DFT results

PW91 gives cubic ordered K0.5Li0.5Ta0.5Nb0.5O3 [F-43m] (remark: doubtful: it includes the strain energy of another functional's geometry) a formation energy referenced to the Fm-3m phases of K2TaNbO6 and Li2TaNbO6 of 4.242 meV per atom.